DFT results

Crystal & Symmetry & System & Theory & Result \\
\hline
monoclinic ZrSn$_{2}$S$_{5}$Se & Cm, #8 & - & rVV10 & lowest optical-branch frequency at the BZ center (negative for an imaginary mode) 38.09 cm-1 \\
tetragonal CuZr$_{3}$N$_{4}$ & I4/mmm, #139 & - & MACE-MPA-0 (machine-learned potential) & lowest optical-branch frequency at the BZ center (negative for an imaginary mode) -136.1 cm-1 \\
trigonal ZrTaSe$_{2}$Te$_{2}$ & P3m1, #156 & fixed ZrPtSe$_{2}$Te$_{2}$ cell & r2SCAN+rVV10 & lowest optical-branch frequency at the BZ center (negative for an imaginary mode) 36.47 cm-1 \\
tetragonal NbAuAl$_{2}$ & P4/mmm, #123 & - & DFT-PBEsol & lowest optical-branch frequency at the BZ center (negative for an imaginary mode) 58.18 cm-1 \\
triclinic ordered BaTeSe$_{0.5}$S$_{0.5}$ & P1, #1 & -1.2% isotropic strain within the (001) plane & DFT-PBEsol & lowest optical-branch frequency at the BZ center (negative for an imaginary mode) 30.46 cm-1 \\
cubic PtPd$_{6}$Au & Fm-3m, #225 & - & EAM (force field) & lowest optical-branch frequency at the BZ center (negative for an imaginary mode) 70.76 cm-1 \\
HgZn3S4 & Amm2 & - & DFT (r2SCAN) & lowest optical-branch frequency at the BZ center (negative for an imaginary mode) 29.24 cm-1; average lattice thermal conductivity at 300 K 3.372 W/m-K; isotopically pure lattice thermal conductivity κ$_{pure}$ at 300 K, averaged over x, y and z 3.462 W/m-K \\
YFe2Ga2C & P4/mmm & -1.5% biaxial strain in the (001) plane & SOGGA & lowest optical-branch frequency at the BZ center (negative for an imaginary mode) 131.5 cm-1 \\